## Ba2 O8 Zr3 (space group C2/m, no. 12), (110) surface, 11.5 Å thick film
PBEsol results
surface energy: 0.85 J/m²